Simulation summary

DFT-r2SCAN run on La2Au3Ga (Pmm2, No. 25), fixed Sr2Au3Ga cell (remark: without LO-TO splitting) finished: top zone-centre optical mode = 197 cm^-1
DFT-PBEsol run on HfPdAgZn (F-43m, No. 216) (remark: without LO-TO splitting) finished: top zone-centre optical mode = 159 cm^-1
PET-OMat-S (machine-learned potential) run on TiC (P-6m2) (remark: without LO-TO splitting) finished: top zone-centre optical mode = 414 cm^-1
MACE-MPA-0 (machine-learned potential) run on Na2TlInBr4 (P2/m, No. 10), +1.5% uniaxial strain parallel to [100] (remark: without LO-TO splitting) finished: top zone-centre optical mode = 140 cm^-1
DFT-PBEsol run on GaB4As4Sb (Imm2, No. 44) (remark: without LO-TO splitting) finished: top zone-centre optical mode = 663 cm^-1
DFT-PBEsol run on BaSrAuGa (R3m, No. 160) (remark: without LO-TO splitting) finished: top zone-centre optical mode = 164 cm^-1
PET-OMat-S (machine-learned potential) run on YSc2InN4 (Pmmm, No. 47) (remark: without LO-TO splitting) finished: top zone-centre optical mode = 589 cm^-1
DFT-PBEsol run on Ga2SiSe (I-42d, No. 122), (100) biaxial strain, ε∥ = +1%, ε⊥ = 0 (remark: without LO-TO splitting) finished: top zone-centre optical mode = 395 cm^-1
DFT-PBEsol run on MgY2Rh2 (Immm, No. 71), pressurized to 1.5 GPa (remark: without LO-TO splitting) finished: top zone-centre optical mode = 331 cm^-1
MACE-MPA-0 (machine-learned potential) run on CsSeO4 (P-1, No. 2) (remark: without LO-TO splitting) finished: top zone-centre optical mode = 853 cm^-1
r2SCAN+D3(BJ) run on PNO2F6 (Cmmm), at 0.5 GPa (remark: without LO-TO splitting) finished: top zone-centre optical mode = 2455 cm^-1
DFT-r2SCAN run on Na2Pb2S3 (C2/m), +0.75% uniaxial strain along [001] (remark: without LO-TO splitting) finished: top zone-centre optical mode = 258 cm^-1
DFT-r2SCAN run on RbReCl6 (R-3, No. 148), (10-10) biaxial strain, ε∥ = +1%, ε⊥ = 0 (remark: without LO-TO splitting) finished: top zone-centre optical mode = 371 cm^-1
HSE06+D3 run on SiSSe (Ima2, No. 46), pressurized to 2 GPa (remark: without LO-TO splitting) finished: top zone-centre optical mode = 608 cm^-1
DFT (LDA) run on SeOF2 (P1, No. 1), pressurized to 1 GPa (remark: without LO-TO splitting) finished: top zone-centre optical mode = 853 cm^-1
rVV10 run on BrCl (Cmcm, No. 63), (100)-plane biaxial strain: -1% (remark: doubtful: it relaxed to a cell whose proportions differ from the given one's by over 8%; without LO-TO splitting) finished: top zone-centre optical mode = 263 cm^-1